| Crystal | Symmetry | System | Method | Remark | Result |
|---|---|---|---|---|---|
| SrW0.75Cr0.25O4 | I41/a | random alloy | r2SCAN | - | volume 14.5 Å³/atom |
| Ca2BiFeO6 | C2/m | (110) surface, ending in half a plane of Bi over O | r²SCAN+U | - | calculated gap at face 0.41 eV |
| MnCu₇ | No. 225 | dilute Al impurity | r2SCAN | it replaces Mn | heat of solution at saturation -0.20 eV; change of volume -1.0 Å³ per solute atom |
| Ca3Ag2In4 | C2/m | (20-1) surface, ending in Ag over Ca | r2SCAN | - | work function 3.59 eV |
| Sr₂RhN | No. 123 | (001) slab, terminated by Rh over Sr₂N and, on the other side, terminated by Sr₂N over Rh | r²SCAN+rVV10 | - | mean surface energy 1.24 J/m²; mean tensile surface stress averaged over directions 0.4 N/m |
| PtSi₃As₂ | No. 1 | interstitial H, in the growth that favours it most | r²SCAN with HSE06 band edges | - | formation energy with Fermi level in mid gap 1.16 eV |
| C₁₂H₁₂Dy₂N₂O₁₆ | No. 2 | (100) slab, terminated by H (out of CH) over H (out of HN), H, half a layer of O, N (out of HN), C, C, CHO (out of CH₂O) and 2 O, from the bulk band edges | r²SCAN+rVV10 | 4f levels left out | ionization energy 5.91 eV |
| ordered Mg₀.₂Cd₀.₈S | No. 160 | Cd vacancy, site 3a at 0 0 0.8 | r²SCAN+rVV10 with HSE06 band edges | further charges may be stable | zero phonon line (electron capture at charge -1) 1.12 eV; relaxation energy (electron capture at charge -1) 0.49 eV; mean phonon energy (electron capture at charge -1) 19 meV; lower bound on the Huang Rhys factor (electron capture at charge -1) 25.3; classical barrier to nonradiative capture (electron capture at charge -1) 0.20 eV; emission peak if radiative (electron capture at charge -1) 0.63 eV |
| Y2OS2 | P21/c | interstitial S, in the growth that favours it most | r²SCAN with HSE06 band edges | further charges may be stable | formation energy with Fermi level in mid gap 1.45 eV |
| NpBr₂F | No. 160 | - | r²SCAN+rVV10 | - | calculated band gap 1.84 eV |
| CaCdSn2Se4 | P2/m | Sn vacancy, site 1f at 0 0.5 0.5, in the growth that favours it most | r²SCAN+rVV10 with HSE06 band edges | Its formation energy is below zero at every Fermi level, so either the crystal takes up this defect in bulk, or a competing phase that would limit it isn't listed | formation energy with Fermi level in mid gap -0.51 eV |
| A15 Nb3Sn | Pm-3n | (211) surface, ending in Nb over NbSn | r2SCAN | - | surface energy 1.97 J/m2 |
| copper zinc tin sulphide | No. 31 | Sb incorporated on the Sn sublattice, in the growth that favours it most | r²SCAN with HSE06 band edges | - | formation energy with Fermi level at valence band top (charge +1) 0.41 eV; formation energy with Fermi level at valence band top (charge 0) 0.94 eV; formation energy with Fermi level at valence band top (charge -1) 1.62 eV |
| SnSbBS₄ | No. 4 | (100) slab, terminated by half a layer of S over B, from the bulk band edges | HSE06 | - | ionization energy 6.05 eV |
| YSc₅N₆ | No. 12 | (10-1) slab, terminated by YSc₅N₆ over YSc₅N₆, from the bulk band edges | HSE06 | - | electron affinity 3.01 eV |
| HfTeSe | No. 12 | - | r²SCAN+rVV10 | - | volume 28.3 Å³/atom |